gadolinium pyrosilicate(010) surface (#14), 16.5 Å film by HISS => theoretical bandgap 6.30 eV
ScHf2N3 (P-3m1), (10-10) surface, 8.2 Å film by r2SCAN => workfunction 4.13 eV
CuAg3P4Se4 (Pm) by PBEsol => heat of formation -0.05 eV atom⁻¹
UPTe (I4/mmm), (100) surface, 6.0 Å film by HSE06 => workfunction 4.73 eV